Calculated properties

Crystal  System  Functional  min. Mn-C distance (centre to ligand) [Å]  Maximum Mn–C distance (central atom to ligand) [Å]  d(Mn–P) [Å]  C–Mn–C angle [deg]  θ(C-Mn-Cp) [deg]  Angle between the Mn–C and Mn–P bonds [deg]
gaseous MnCp(CO)2(PF3)  name: dicarbonyl(cyclopentadienyl)(trifluorophosphine)manganese  ωB97X-D3(BJ)  1.792  2.130  2.074  94  123  92